Simulation summary

According to PBE, AsBeCsSb (space group I4/mmm, No. 139) has a density of 4.71 g/cm³, an energy above competing phases of 100 meV/atom, a cohesive energy of 2.74 eV/atom and a states at Fermi level of 0.59 per eV per atom.

According to r2SCAN, H4InRb2Tl (space group C2/m, No. 12) has a net magnetic moment of 0.0 μB/atom.